ordered MoSe1.5Te0.5 in P3m1, neutral Te on the Se site (site 3 of 3), 24-atom cell | PBE+D3(BJ) | mean outward shift of the defect site's first shell of neighbours: 0.046 Å | largest shift of a host atom: 0.048 Å
Ir1 Pt1 Si2 in Cm, neutral Pt vacancy (site 3 of 3), 32-atom cell | GGA-PBEsol | mean outward shift of the defect site's first shell of neighbours: -0.069 Å | largest shift of a host atom: 0.218 Å
Al2 Co1 Ni1 in P4/mmm, neutral Al vacancy, 32-atom cell | GGA-PBE | mean outward shift of the defect site's first shell of neighbours: -0.020 Å | largest shift of a host atom: 0.064 Å
Ru3Ga4 in P-1, neutral Ga vacancy (7-fold site), 35-atom cell | GGA-PBEsol | mean outward shift of the defect site's first shell of neighbours: -0.051 Å | largest shift of a host atom: 0.214 Å